low-density non-crystalline InGaZnO4 (mass density 5.24 g/cm³), In atom (bonded to 6 O at 2.13 to 2.37 Å), quenched, defect-free, sample ID 8
functional: r2SCAN with semicore states
remark: such values missed their lab check, which had only other elements; a learned potential made the glass
quadrupole coupling C_Q of ¹¹⁵In: 158 MHz